Crystal; Space group; Case; Theory; Remark; Result
YBaCuFeO5; P4mm, no. 99; +2% uniaxial strain along [001]; r2SCAN-L; not the ground state; "density of states within about 0.2 eV of the Fermi level 0.160 states/eV per atom; spin polarisation near the Fermi level 1.10 %; largest spin moment on one atom 3.762 μB"
ScPdAg; Cmcm, no. 63; +4.5% shear strain between [010] and [100]; GGA-PBEsol; -; "density of states within about 0.2 eV of the Fermi level 0.479 states/eV per atom; energy relative to the unstrained cell 6.824 meV/atom; shear stress 2.889 GPa"
Si3C; Pmn21; -1% biaxial strain in the (100) plane; GGA-PBEsol; -; "density of states within about 0.2 eV of the Fermi level 0.101 states/eV per atom; energy relative to the unstrained cell 2.405 meV/atom; mean in-plane stress, positive in tension -2.977 GPa"
HfGaSe; P4/nmm, no. 129; -; GGA-PBEsol; -; "density of states within about 0.2 eV of the Fermi level 0.443 states/eV per atom; shear modulus (Hill average) 52.67 GPa; Young's modulus (Hill average) 137.6 GPa; elastic constant C11 161.3 GPa; elastic constant C12 137.5 GPa; elastic constant C13 66.42 GPa"
HfNi2P2; P-3m1, no. 164; -; GGA-PBEsol; doubtful: the average over energy may be far from the value at the Fermi level itself, and can even change the other way; density of states within about 0.2 eV of the Fermi level 0.730 states/eV per atom
ScTiPt4Al2; P4/mmm, no. 123; -; r2SCAN+rVV10; -; density of states within about 0.2 eV of the Fermi level 0.511 states/eV per atom
W2V3; Fmmm, no. 69; on the lattice of Ta2V3; r2SCAN+SOC; -; density of states within about 0.2 eV of the Fermi level 1.074 states/eV per atom
cubic perovskite BaRuO3; Pm-3m, no. 221; -; LDA; doubtful; "density of states within about 0.2 eV of the Fermi level 0.805 states/eV per atom; largest spin moment on one atom 0.443 μB"
MnFe2Co3; P4/mmm, no. 123; -2.4% biaxial strain in the (110) plane; r2SCAN+rVV10; -; "density of states within about 0.2 eV of the Fermi level 0.176 states/eV per atom; spin polarisation near the Fermi level 64.69 %; largest spin moment on one atom 3.292 μB; energy relative to the unstrained cell 20.14 meV/atom; mean in-plane stress, positive in tension -12.43 GPa"
LaIrAs; I41md, no. 109; +1% biaxial strain in the (100) plane; GGA-PBEsol; -; "density of states within about 0.2 eV of the Fermi level 0.570 states/eV per atom; energy relative to the unstrained cell 2.273 meV/atom; mean in-plane stress, positive in tension 1.676 GPa"
ordered Zr0.5Ti0.5Ni3; Cmmm, no. 65; -; r2SCAN+rVV10; -; density of states within about 0.2 eV of the Fermi level 0.690 states/eV per atom
Mg2LaAs2; P-3m1; -; LDA; -; density of states within about 0.2 eV of the Fermi level 0.365 states/eV per atom
Y2Ru2GeSi; P4mm, no. 99; at 4 GPa; r²SCAN; -; density of states within about 0.2 eV of the Fermi level 0.600 states/eV per atom
Au2Cu; I4/mmm, no. 139; -; r²SCAN; -; "density of states within about 0.2 eV of the Fermi level 0.285 states/eV per atom; mean Fermi velocity 11.05 10⁵ m/s; Drude plasma energy (mean over directions) 8.716 eV; Drude plasma energy (in the basal plane) 8.860 eV; Drude plasma energy (along c) 8.420 eV; resistivity times mean free path, ρλ (mean over directions) 8.309 10⁻¹⁶ Ω m²"
BaLaZr2O6; P4/mmm; on the lattice of BaLaTi2O6; HSE06; -; density of states within about 0.2 eV of the Fermi level 0.231 states/eV per atom
Sr2N2Cl; C2/c, no. 15; -1% biaxial strain in the (001) plane; HSE06; -; "density of states within about 0.2 eV of the Fermi level 0.124 states/eV per atom; energy relative to the unstrained cell 0.993 meV/atom; mean in-plane stress, positive in tension -0.965 GPa"
HfTaN; Cmmm; on the lattice of HfZrN; HISS; -; density of states within about 0.2 eV of the Fermi level 0.399 states/eV per atom
Cu3Al2; I4/mmm, no. 139; on the lattice of Pd3Al2; r2SCAN+rVV10; -; density of states within about 0.2 eV of the Fermi level 0.203 states/eV per atom
Ti2VC; P63/mmc; -; SCAN+rVV10; -; density of states within about 0.2 eV of the Fermi level 1.012 states/eV per atom
B19 WIr; Pmma, no. 51; -2.25% biaxial strain in the (010) plane; vdW-DF2; -; "density of states within about 0.2 eV of the Fermi level 0.676 states/eV per atom; mean Fermi velocity 5.358 10⁵ m/s; energy relative to the unstrained cell 32.11 meV/atom; mean in-plane stress, positive in tension -14.43 GPa"
ordered Pt3Si0.5Ge1.5; C2/m, no. 12; -; GGA-PBEsol; -; density of states within about 0.2 eV of the Fermi level 0.376 states/eV per atom
NbRuAl; P-6m2, no. 187; -; rMS-RPBEl; -; "density of states within about 0.2 eV of the Fermi level 0.849 states/eV per atom; mean Fermi velocity 4.005 10⁵ m/s"
MgScTi; P3m1, no. 156; -; HSE06; -; "density of states within about 0.2 eV of the Fermi level 0.666 states/eV per atom; mean Fermi velocity 2.298 10⁵ m/s; shear modulus (Hill average) 41.80 GPa; Young's modulus (Hill average) 102.7 GPa; elastic constant C11 132.5 GPa; elastic constant C12 43.81 GPa"
In4BP2As3; R3m, no. 160; -; LDA; -; density of states within about 0.2 eV of the Fermi level 0.042 states/eV per atom
NbRh3Ga2; P4/mmm, no. 123; on the lattice of VRh3Ga2; HSE06; -; density of states within about 0.2 eV of the Fermi level 0.252 states/eV per atom
TiSn2Se6; P-31m, no. 162; -; LDA; -; density of states within about 0.2 eV of the Fermi level 0.459 states/eV per atom
HfSnSe4; P2/m, no. 10; -; rVV10; -; density of states within about 0.2 eV of the Fermi level 0.286 states/eV per atom
BaCu2As2; P4/nmm, no. 129; +2.4% shear strain between [001] and [100]; r2SCAN+SOC; -; "density of states within about 0.2 eV of the Fermi level 0.389 states/eV per atom; energy relative to the unstrained cell 2.169 meV/atom; shear stress 1.437 GPa"
TaAu; P4/mmm, no. 123; on the lattice of TaPt; LDA; -; "density of states within about 0.2 eV of the Fermi level 0.702 states/eV per atom; mean Fermi velocity 6.218 10⁵ m/s"
Ba2Zn4AlGaSn2; Amm2, no. 38; -; r2SCAN+rVV10; doubtful; density of states within about 0.2 eV of the Fermi level 0.364 states/eV per atom
CdNbAu2; P4/mmm, no. 123; -; BEEF-vdW; -; "density of states within about 0.2 eV of the Fermi level 0.658 states/eV per atom; mean Fermi velocity 5.555 10⁵ m/s; shear modulus (Hill average) 36.66 GPa; Young's modulus (Hill average) 98.91 GPa; elastic constant C11 156.4 GPa; elastic constant C12 81.20 GPa"
Pt2Au; I4/mmm; -; optB88-vdW; -; "density of states within about 0.2 eV of the Fermi level 1.339 states/eV per atom; mean Fermi velocity 3.371 10⁵ m/s"